Calculated properties

EAM (force field) predicts that the CoPdNi$_{3}$(010) surface (Cm) (3.8 Å thin film) has a surface energy of 2.00 J/m2.
r2SCAN meta-GGA predicts that Sb substituting for Nb in ilmenite-type LiNbO3 (R-3) (1 in 8) has a lattice constant a of 5.216 Å, a lattice constant c of 14.23 Å, a mean distance from the doped site to its 6 nearest neighbours of 1.999 Å and a change in volume per atom of 0.267 %.
DFT (PBEsol) predicts that the (11-20) surface of DyCd2 (P6/mmm) (4.9 Å film) has a spin polarisation near the Fermi level of -55.40 % and a largest spin moment on one atom of 4.665 μB.
optPBE-vdW predicts that Ti$_{8}$Ta (I4/mmm) (remark: doubtful: it includes the strain energy of another functional's geometry) has a formation energy of 0.07 eV/atom.
BEEF-vdW predicts that a Co$_\text{Pt}$ center in PtAu$_{2}$Zn (I-4m2) (1 out of 8) has a density of states within about 0.4 eV of the Fermi level of 0.340 states/eV per atom, a spin polarisation near the Fermi level of -23.57 %, a net spin moment of the cell of 1.344 μB and a largest spin moment on one atom of 1.516 μB.
r2SCAN+D3(BJ) predicts that Au2AsPO8 (C2) has a volume of 14.1 Å³/atom.
DFT (PBEsol) predicts that a Co$_\text{Rh}$ center in ScMnRh$_{2}$ (Fm-3m) (1 out of 16) has a density of states within about 0.4 eV of the Fermi level of 0.467 states/eV per atom, a spin polarisation near the Fermi level of 40.55 %, a net spin moment of the cell of 34.52 μB and a largest spin moment on one atom of 3.643 μB.
r2SCAN meta-GGA predicts that a Fe$_\text{Ga}$ center in alpha-AgGaO$_{2}$ (R-3m) (1 out of 13) has a net spin moment of the cell of 5 μB and a largest spin moment on one atom of 4.058 μB.
DFT (PBEsol) predicts that Li$_{4}$Sn$_{2}$S$_{5}$O (Cm) has an energy of mixing from Li2SnO3 and Li2SnS3 in the Cmc21 structure of 35.38 meV/atom.
PET-MAD-S 1.6 (machine-learned potential) predicts that the (010) surface of IrSnTe4 (C2/m) (6.1 Å film) has a surface energy of 0.62 J/m2.
BEEF-vdW predicts that Y$_{2}$RuIr$_{3}$Si$_{4}$ (C222) has a density of states within about 0.4 eV of the Fermi level of 0.499 states/eV per atom.
HSE06+D3(BJ) predicts that a Ge$_\text{O}$ center (site 5 of 5) in beta-V$_{2}$O$_{5}$ (1 out of 20) (remark: doubtful) has a theoretical widest gap near the Fermi level of 1.023 eV. In the lab, V2O5 (phase not stated) shows an optical gap of 2.2 eV (undoped).
r2SCAN meta-GGA gives the M-type GdTaO$_{4}$(110) surface (C2/c) (9.6 Å thin film) a largest spin moment on one atom of 6.931 μB.
r2SCAN meta-GGA gives a Va$_\text{Cl}^{0}$ center in Sn$_{2}$F$_{3}$Cl (P2$_{1}$3) (24-site supercell, all Δμ = 0 relative to the elemental phases) a formation energy of 3.76 eV.
DD-RSH-CAM gives Hf$_{3}$ZrS$_{7}$Se (P3m1) a theoretical widest gap near the Fermi level of 1.476 eV and a theoretical gap between filled and empty levels of 1.476 eV.
DFT (PBEsol) predicts that a Va$_\text{Mn}^{0}$ center in Mn$_{2}$Au$_{9}$Ag (P4/mmm) (24-site supercell, all Δμ = 0 relative to the elemental phases) (remark: not the ground state) has a formation energy of 0.29 eV.
r2SCAN-L gives Fe substituting for W (site 1 of 2) in NbW3Se8 (Imm2) (1 in 6) a density of states within about 0.4 eV of the Fermi level of 0.123 states/eV per atom.
DFT (PBEsol) predicts that Ag$_{2}$AuSn (Cmcm) has a density of states within about 0.4 eV of the Fermi level of 0.315 states/eV per atom and a highest zone-centre vibration of the computed cell of 156.6 cm⁻¹.
HSE06 hybrid DFT gives an Y$_\text{Zr}$ center (site 1 of 2) in ZrPdAs (P6$_{3}$/mmc) (1 out of 16) a theoretical gap between filled and empty levels of 0.000 eV.
HSEsol gives the (110) surface of TiV2 (I4/mmm) (10.7 Å film) a theoretical band gap of 0.00 eV.
SevenNet-l3i5 (machine-learned potential) gives the NaRuBi$_{2}$O$_{6}$(001) surface (P2$_{1}$/c) (4.0 Å thin film) (remark: not the ground state) a surface energy of 0.62 J/m2.
MACE-MPA-0 (machine-learned potential) gives Ni$_{3}$Sn$_{2}$Sb (Cmcm) a shear modulus (Hill average) of 51.27 GPa, a Young's modulus (Hill average) of 132.4 GPa, a Poisson's ratio (Hill average) of 0.292, a longitudinal speed of sound in a polycrystal of 4.554 km/s, a transverse speed of sound in a polycrystal of 2.470 km/s and an elastic Debye temperature of 315.3 K.
r2SCAN+SOC gives a Hf$_\text{Ta}$ center (site 3 of 3) in Ta$_{5}$Ru$_{3}$ (P4/mmm) (1 out of 20) a density of states within about 0.4 eV of the Fermi level of 0.842 states/eV per atom.
PET-OMat-S (machine-learned potential) predicts that CsAgRuBrCl5 (P1) has a volume of 34.4 Å³/atom.